First-principles data

Fe1 Rh1 Sb1 (space group F-43m, #216) by PBE => maximum atomic magnetic moment μ$_{max}$ 3.12 μB, net magnetization 0.75 T, unsigned degree of spin polarisation at E$_{F}$ 54 %, energy advantage of parallel spin alignment over the best alternative arrangement 94 meV per magnetic atom
Al1 Na1 Ni3 O8 (space group P-3m1, #164) by r²SCAN+rVV10 => theoretical density 4.44 g/cm³, energy above the lowest-energy combination of other phases 45 meV atom⁻¹, cohesive energy E$_{c}$ 4.80 eV/atom
CaCO3 (space group Cmcm) by an optimally tuned hybrid (PBE-based) => calculated difference between the minimum direct gap and the fundamental gap with the optimally tuned hybrid functional 0.24 eV, tuned SR EXX fraction 36.6 %, Wannier spread Ω of the orbital used for tuning 1.49 Å²
Li2ZnS2 (space group P-4m2) by r²SCAN+rVV10 => net magnetic moment μ 0.00 Bohr magnetons per atom
Ac1 Br1 Se1 (space group P2$_{1}$/c, #14) by HSE06 => calculated band gap 3.63 eV
Mo1 Sm6 Te2 (space group P-62m, #189) by PBEsol => Hubbard-I f-to-conduction-band excitation energy 5.3 eV
Cs1 F7 Fe1 Zr1 (space group Cmcm, #63) by r²SCAN+U (remark: the magnetic order is undecided) => maximum atomic magnetic moment μ$_{max}$ 3.51 μB, net magnetization 0.30 T, energy advantage of parallel spin alignment over the best alternative arrangement 0.0 meV per magnetic atom
Ag3 Au5 S4 (space group P-1, #2) by DD-r²SCANH with spin-orbit coupling => bandgap difference (lowest direct − fundamental, DD-r2SCANH) 0.00 eV
La1 O6 Ra2 Ta1 (space group C2/m, #12) by r²SCAN => formation energy -3.32 eV/atom
F6 K1 Rb1 Si1 (space group P6$_{3}$mc, #186) by r²SCAN => mean atomic volume 14.7 Å3/atom
RbCuCl2 (space group C2/c) by r²SCAN+rVV10 => net magnetic moment μ 0.00 Bohr magnetons per atom
Br2 Hf1 I1 (space group C2/m, #12) by HSEsol => calculated band gap 1.01 eV